DFT results

- HfN3TiZr [P3m1, No. 156], neutral hafnium-site vacancy, 24-atom cell, from the pure elements: optB88-vdW (remark: doubtful: it includes the strain energy of another functional's geometry) E_f 2.72 eV
- aluminium tribromide [C2/m, No. 12], two-dimensional structure, 3 layers: PBEsol+D3(BJ) CBM depth below vacuum 2.84 eV
- WMoSb2 [P-6m2]: PBE E_form 0.48 eV atom⁻¹
- Al3NiRu2 [Cmmm, No. 65]: PBEsol E_form -0.70 eV atom⁻¹
- wurtzite CdTe [P63mc], (10-10) surface, 15.9 Å film: PET-MAD-S 1.6 (machine-learned potential) surface energy 0.24 J m⁻²
- Ni3RuGeSi [Pmn21]: PBEsol Ni4GeSi–Ru4GeSi mixing energy (Pmn21 endmembers as reference) -19.68 meV per atom
- cesium tetrabromopalladate [P4/mmm, No. 123]: r2SCAN E_form -1.50 eV atom⁻¹
- (010)-oriented Bi3SbSeTe5 surface [Cm, No. 8], 8.6 Å film: LAK CBM depth below vacuum 4.16 eV
- Ga3In3Se2Te4 [Cm, No. 8], antimony atom occupying a tellurium lattice site (site 2 of 4), 1 in 12: LDA computed max. energy gap near EF 0.225 eV, computed occupied-unoccupied gap 0.000 eV
- ordered In0.5Al0.5Sb [P-4m2, No. 115], neutral antimony on the indium site, 32-atom cell, from the pure elements: PBEsol E_f 1.46 eV
- CGeSi2 [R3m, No. 160]: PBE near-Fermi-level density of states (DOS, window half-width ≈ 0.2 eV) 0.126 states/eV per atom
- silver lanthanum double tungstate [C2/m, No. 12]: vdW-DF-cx volume 13.8 A^3/atom